First-principles data

When the etch step (*Si)2(*SiH)GeF + HF(g) → (*Si)2GeF2 + *SiH2 (HF breaking the Ge-Si dimer bond; Ge in place of the reacting Si atom) on (2×1) Si(100) with H on every dimer atom, one each (cell area 1.18 nm²) is calculated with rev-vdW-DF2//r²SCAN+rVV10 (remark: r2SCAN+rVV10 missed its lab check on barriers), the activation energy Ea, referenced to the adsorbed state is 1.44 eV, the TS energy relative to separated reactants is 1.02 eV and the reverse activation energy is 1.63 eV.
We ran optB88-vdW//r²SCAN+rVV10 on the reaction CH3O3S* + H2O → MeSO3H + OH* at a full inhibitor layer of methanesulfonic acid (bound by MeSO3H + OH* → CH3SO3* + H2O; 3.4 per nm²) on a-SiO2 with a surface OH coverage of 4.1 per nm² (supercell area of 1.45 nm²) (remark: r2SCAN+rVV10 missed its lab check on layers' densities and losses; one patch of a glass that a learned potential made; the slab has a lower form) and found that its activation energy Ea referenced to the adsorbed state is 1.02 eV, its TS energy relative to separated reactants is 0.39 eV, its ΔE, separated reactants → adsorbed products is -0.27 eV, its ΔE_rxn (separated reactants → separated products) is 0.57 eV, its reaction energy between isolated reactants and isolated products, surface annealed is 0.31 eV and its desorption energy E_des of the gas-phase product is 0.84 eV.